AlPS4 [I222] / DFT-PBEsol (remark: doubtful: it includes the strain energy of another functional's geometry) / energy of formation -0.59 eV per atom
AlGa₃Sb₄ [#215], +2.4% axial strain along [111] at fixed cross-section / DFT-PBE / energy relative to the unstrained cell 4.551 meV/atom / uniaxial stress, positive in tension 2.078 GPa
Ce3Sn [Pm-3m] / DFT (r2SCAN) / density of states within about 0.2 eV of the Fermi level 1.594 states/eV per atom / mean Fermi velocity 1.712 10⁵ m/s / spin polarisation near the Fermi level 48.28 % / largest spin moment on one atom 1.286 μB
CsRbSnBr2Cl4 [I-4m2] / DFT-PBE (remark: doubtful: the differences between the cells may be largely numerical noise or rounding) / mean electron mass 0.55 electron masses